First-principles data

AlMnSi (space group Pnma), (010) surface, 4.5 Å thin film by r²SCAN (remark: doubtful: it includes the strain energy of another functional's geometry) -> surface formation energy 2.12 J m-2